- Al2 O3 (R-3c, #167), rhombohedral, corundum-structured: r²SCAN Bader charge of Al (on the site beside 6 O) 2.52 e, Bader charge of O (on the site beside 4 Al) -1.68 e
- 2H-AlN, point defect O_i, charge 0, atom: Al with 1 O at 1.73 Å and 3 N at 1.86 to 1.88 Å, 1.7 Å from the defect: r²SCAN ground-state partial charge on aluminum from Bader analysis 2.42 e, defect-induced change in the Bader charge on aluminum 0.02 e